Computed values

compound, space group, case, method, remark, result
H_O (one H on an O site) in amorphous In-Ga-Zn oxide with In:Ga:Zn = 1:4:1, -, "charge -1, with H bonded to Zn at 1.83 Å, In at 2.00 Å, Zn at 2.21 Å, and 2.62 Å from the nearest O", r2SCAN, a learned potential made the glass; this method's wavenumbers just missed their lab check, top harmonic frequency among the H vibrations 1187 cm⁻¹; Q_B(H) -0.51 e
the gas-phase reaction TeH(NEt2) → Te + HNEt2, -, -, ωB97M(2)//PBE0-D3(BJ), not checked against measurements; the products need a change of spin, "ΔH‡ (298 K), one step 131.7 kJ/mol"
Ru (ruthenium metal), "P6_3/mmc, #194", "ledge along [-12-10] characteristic of vicinal planes tilted towards (0001) from the (10-11) face, vicinal surface: (30-34), unreconstructed, step height: one layer, terrace width: 15.6 Å, terrace termination: short d_12, edge termination: lowest PBEsol energy, min. CN: 7 (Ru), reported site: Ru with CN 10, r_cut = 3.15 Å", PBEsol, -, displacement Δz from the ideal bulk site along the outward normal of the vicinal surface 0.02 Å; mean signed deviation of bond lengths from their bulk values -0.7 %; centre of the occupied d band (ε_d − E_F) -2.95 eV
pristine rhodium (111) substrate, -, "surface Rh atom (bonded to H and 9 Rh, and to Si of the adsorbate; 0.1 Å above the adsorbate-free surface's top heavy atom; one of 3 alike) beside reacted SiH3Cl (split into ClSi (on Rh) and 3 × H (on Rh)), surface coverage 1.01 nm⁻²", PBEsol ΔSCF on r2SCAN+rVV10 geometries, "its lab check passed, but had no case like this; other products may be lower", "Rh 3d5/2 core-level binding energy (CLBE, Fermi-level reference, aligned to one measured peak) 306.99 eV; Rh 3d5/2 relative binding energy (substrate line set to zero) -0.23 eV"
amorphous Si3N4 with 4.3 NH2 and 4.3 NH per nm², -, "tetrakis(dimethylamido)hafnium adsorbed on a full inhibitor layer of HCOOH (bound by HCOOH + NH2* → CHO2* + NH3; 4.3 per nm²), less one molecule per cell,, 1.16 nm² cell", ωB97M-V//r2SCAN+rVV10, not checked against measurements; one patch of a glass that a learned potential made; the slab has a lower form, molecular ΔE_ads (negative for binding) -1.21 eV
α-AlF3(01-12) at the hexacoordinated surface site, -, "ligand transfer F* + Zn(CH3)2 → CH3* + ZnF(CH3), which hands CH3 to a top Al atom (originally bonded to 6 F), 1.92 nm^2 surface supercell", r2SCAN+rVV10, -, product-state length of the new C-Al bond 1.95 Å
separation of gas-phase V(SH) into neutral V and SH fragments, -, -, r2SCAN-D4//ωB97X-D3(BJ), not checked against measurements; a ground state's spin is unsure, BDE at 0 K 3.81 eV
gas-phase reaction HfI4 + cyclo[OSiH2OSiH2OSiH2] → Hf(OSiH2OSiH2OSiH2I)I3, -, second reactant: a molecular model of a siloxane ring of three Si; surface modeled: silica, PBE0-D3(BJ)//ωB97X-D3(BJ), "not checked against measurements; the new group bends back onto the metal, which a surface may not allow; the bond is only partly broken in the product", Δ_rH(298 K) -26.8 kJ/mol
gas-phase ion-pair formation e⁻ + B(OMe)3 → B(OMe)2⁺ + OCH3⁻ + e⁻, -, -, CCSD(T)//ωB97X-D3(BJ), not checked against measurements, 0 K thermochemical limit for the reaction 10.32 eV
Ruddlesden-Popper Ba3Ti2O7, -, "(001) film at 0% biaxial strain, space group Fmm2, the ideal Ruddlesden-Popper cell's axes a ≤ b", PBEsol on r2SCAN+rVV10 geometries, not checked against measurements, average BEC of O along a -2.96 e; mean Born effective charge Z*_bb of O -2.96 e; average c-axis Born charge of oxygen -2.81 e
gas-phase oxidative addition Rh(acac)(CO) + N2H4 → Rh(acac)(NH2)2(CO), -, acac: acetylacetonate, ωB97M-V//ωB97X-D3(BJ), this method missed its lab check on transition metals' reaction enthalpies, Δ_rH(298 K) -106.1 kJ/mol; Gibbs free energy change for the reaction at 100 °C and 1 bar -45.7 kJ/mol; Gibbs free energy change for the reaction at 200 °C and 1 bar -29.4 kJ/mol; Gibbs free energy change for the reaction at 300 °C and 1 bar -13.5 kJ/mol; Gibbs free energy change for the reaction at 400 °C and 1 bar 2.2 kJ/mol
aqueous species Mn(C3H4N2)(OH)(H2O)4⁺, -, "distorted octahedral, sextet, ligand bound by 1 ring N, protonated at ring N; ligand, in any protonation state: imidazole", B3LYP-D4/C-PCM with no outer waters, -, highest harmonic vibrational frequency 3833 cm⁻¹
gas-phase dissociative electron attachment e⁻ + MoCp(allyl)(CO) → MoCp(CO)⁻ + allyl, -, -, ωB97M-V//ωB97X-D3(BJ), not checked against measurements; a ground state's spin is unsure, 0 K thermochemical limit for the reaction 2.65 eV
neutral Na atom interacting with a neutral Ni atom in vacuum, -, "lowest-energy electronic solution found, vs. two non-interacting atoms", scalar-relativistic MP2, not checked against measurements, interatomic potential at 0.45 Å 823.4 eV; interatomic potential at 0.5 Å 599.9 eV; interatomic potential at 0.6 Å 340.2 eV; interatomic potential at 0.7 Å 206.5 eV; interatomic potential at 0.8 Å 128.0 eV; interatomic potential at 0.9 Å 78.32 eV
fluorinated α-phase Al2O3(0001) with 15.3 F per square nanometre, -, "ligand transfer F* + AlCl(CH3)2 → CH3* + AlFCl(CH3), which hands CH3 to a top Al atom (originally bonded to 3 O and 3 F), 1.37 nm^2 surface supercell", transition-state theory on ωB97M-V//r2SCAN+rVV10, r2SCAN+rVV10 missed its lab check on barriers; a surface atom is also pulled from its site; the products lie above the transition state, "log10 of the rate in s⁻¹ at which a free site reacts over the barrier with the gas at 1 Torr, 150 °C -15.9; log10 of the rate in s⁻¹ at which a free site reacts over the barrier with the gas at 1 Torr, 250 °C -12.8; log10 of the rate in s⁻¹ at which a free site reacts over the barrier with the gas at 1 Torr, 350 °C -10.7; log10 of the rate constant (s⁻¹) from the adsorbed state at 150 °C -8.0; log10 of the rate constant (s⁻¹) from the adsorbed state at 250 °C -4.1; log10 of the rate constant (s⁻¹) from the adsorbed state at 350 °C -1.5"
"missing O atom near the interface of amorphous SiO2 with amorphous InGaZnO4, atomistic model 2", -, 1.2 Å from interface 1 on the amorphous InGaZnO4 side, HSE06, one site in one model; one charge is only metastable; the glass itself may hold the carrier; the defect moves or rebonds away from this site; a nearby site is lower; a lower structure may be missing; this method missed its lab check, (+2/0) charge transition level above the VBM of amorphous InGaZnO4 2.88 eV
adsorbate-free anatase TiO2(101), -, "ordered monolayer of the thiol C2H6S (R-SH → RS* + H*, R = ethyl, H* on a surface anion), 3.45 molecules per square nanometre, with 2 in the computational cell", rev-vdW-DF2, "protons moved, so the layer isn't quite the equation's product", "mean number of surface anchoring bonds 1 per molecule; avg. bond length, adsorbate S to substrate Ti 2.79 Å"
one Rh atom on free-standing pristine monolayer InSe, -, -, HSE06+rVV10 on r2SCAN+rVV10 geometries, not checked against measurements, through-sheet diffusion barrier from the deepest site 2.00 eV
InGaZnO4 (amorphous), -, "O atom (bonded to 3 In and 1 Zn; 2.77 Å from the defect) at interstitial H (charge +1; as a hydroxyl; nearest metals In at 2.6 Å, In at 2.6 Å, In at 2.8 Å, Ga at 3.3 Å and In at 3.3 Å)", r2SCAN, "not checked against measurements; a learned potential made the glass; without the cell's charged background, about 0.2 eV higher per unit of positive charge; with the core hole its sign may differ", "initial-state contribution to the O 1s binding energy shift from the average over O atoms in the defect-free film 0.33 eV; O 1s binding energy shift without final-state effects, relative to the same atom in the absence of the defect 0.05 eV"
interstitial H near the interface of monoclinic HfO2(001) on amorphous SiO2, -, "3.4 Å into the amorphous SiO2 from interface 2, bonded to 1 O at charge +1, bonded to 1 Si at charge -1", HSE06, one site in one model; a metastable level; this method missed its lab check; includes rebonding, mass-weighted distortion ΔQ (0/-1) 10.6 amu^½ Å
H2O* + F* → HF* + OH* step on the (110) surface of W, -, -, optB88-vdW//rev-vdW-DF2, not checked against measurements, "reaction energy E_rxn, non-interacting separate adsorbates 0.34 eV"
clean (110) surface of tantalum, -, "butanethiol adsorbed, lateral cell area 1.23 nm², under 10 Pa of gas", transition-state theory on r2SCAN+rVV10, -, "base-10 logarithm of the equilibrium fractional coverage of the intact adsorbate at 250 °C, without reactions 0.0"
clean (110) surface of molybdenum, -, "reaction Ru(tmm)(CO)3 → C7H5O3Ru* + H* (by C-H scission; Ru(tmm)(CO)3 = tricarbonyl(trimethylenemethane)ruthenium) at a full inhibitor layer of butanethiol (bound by BuSH → C4H9S* + ½ H2; 5.9 per nm²), less one molecule per cell,, simulation cell cross-section 1.54 nm²", rev-vdW-DF2//r2SCAN+rVV10, not checked against measurements, "reaction energy before product desorption, relative to the separated reactants 0.05 eV"
"bare Si(100), with buckled dimers (p(2×2)) versus dried amorphous SiO2, with strained, exposed Si and 1.4 free OH per nm²", -, "initial uptake of SiCl4 with no inhibitor, partial pressure of the precursor: 10 Pa", transition-state theory on optB88-vdW//r2SCAN+rVV10 (no better than guessing on published processes), "r2SCAN+rVV10 missed its lab check on sticking probabilities; first steps on ideal surfaces, not a film's selectivity; one patch of a glass that a learned potential made; the limits are for a further step that takes 1 s or no time; the slab has a lower form; this approach missed its lab check on selectivity; uptake on bare Si may be too low", lower limit of [log10 R_uptake(bare Si) − log10 R_uptake(dried SiO2)] at 400 °C 2.8; lower limit of [log10 R_uptake(bare Si) − log10 R_uptake(dried SiO2)] at 500 °C 2.5; lower limit of [log10 R_uptake(bare Si) − log10 R_uptake(dried SiO2)] at 600 °C 1.5; upper limit at 400 °C of the common logarithm of the rate of uptake on the bare silicon surface normalized to that on dried SiO2 4.4; upper limit at 500 °C of the common logarithm of the rate of uptake on the bare silicon surface normalized to that on dried SiO2 4.6; upper limit at 600 °C of the common logarithm of the rate of uptake on the bare silicon surface normalized to that on dried SiO2 3.4